Calculated properties

trigonal AlBP2 (P3m1), [11-20] axis strained uniaxially by -1% by HSE06 => theoretical Eg (direct) 2.089 eV
orthorhombic Co2MnPd3Ti3Zr3 (Cmm2) by AM05 => near-Fermi-level density of states (DOS, window half-width ≈ 0.4 eV) 0.920 states/eV per atom
tetragonal Al2B3Ga2P7 (I-4m2) by r²SCAN => average volume per atom 16.4 Å3/atom
BaRuP (P4/nmm) by GGA-PBEsol => c33 32.22 GPa, c44 5.19 GPa, Poisson's ratio (Voigt–Reuss–Hill average) 0.256
Zr3PdCu2Al3 (P-62m) by HSE06 => c33 194.2 GPa, c44 101.8 GPa, Poisson's ratio (Voigt–Reuss–Hill average) 0.268, polycrystalline longitudinal sound velocity 6.024 km s⁻¹, isotropic aggregate VS 3.392 km s⁻¹, θD from the mean sound velocity 437.6 K
antiperovskite Ce3InN by r²SCAN (remark: doubtful) => lowest zone-center optical phonon frequency (negative if imaginary) 92.54 cm-1
rhombohedral Sb2SeZn (R3m) by PBEsol+D3 (remark: without LO-TO splitting) => top zone-centre optical mode 233 cm-1
monoclinic Cd3LiO4Rb (Cm), [010] axis strained uniaxially by -0.5% by r²SCAN => average volume per atom 15.5 Å3/atom
Ti4Al3 (P6/mmm), +3% shear strain between [1-100] and [0001] by EAM (force field) (remark: doubtful: it relaxed to a cell whose proportions differ from the given one's by over 8%) => lowest zone-center optical phonon frequency (negative if imaginary) 138.9 cm-1
tetragonal CsH2NaPd (I4mm), (001)-plane biaxial strain: +1.5%, cell clamped out of plane by MACE-MPA-0 (machine-learned potential) => ΔE vs. the undeformed cell 1.026 meV per atom, direction-averaged in-plane stress σip (positive for tension) 0.466 GPa
HfZr2SiO8 (P-42m) by vdW-DF3-opt2 => average volume per atom 10.5 Å3/atom
rhombohedral zirconium ditelluride (R-3m), [11-20] axis strained uniaxially by +2.4% by r²SCAN+D3(BJ) => lowest zone-center optical phonon frequency (negative if imaginary) 102.0 cm-1
LiNiTe2 (R-3m) by r²SCAN => bulk resistivity at room temperature 48.0 micro-ohm cm
tetragonal RhRuZr4 (P4/mmm) by GGA-PBEsol => heat of formation -0.49 eV/atom
La3CuSnSe7 (P63), -1.2% biaxial strain in the (0001) plane by GGA-PBEsol (remark: doubtful) => static relative permittivity 18.2
hexagonal Mg3O4Zn (P-6m2), [11-20] axis strained uniaxially by +1% by GGA-PBEsol => lowest zone-center optical phonon frequency (negative if imaginary) 149.4 cm-1, lattice thermal conductivity (κxx + κyy + κzz)/3 at room temperature 28.10 W m-1 K-1, lattice thermal conductivity κ⊥ (normal to c) at room temperature 25.62 W m-1 K-1, κL,c(300 K) 33.05 W m-1 K-1, mean κ_lat of the monoisotopic crystal at room temperature 29.19 W m-1 K-1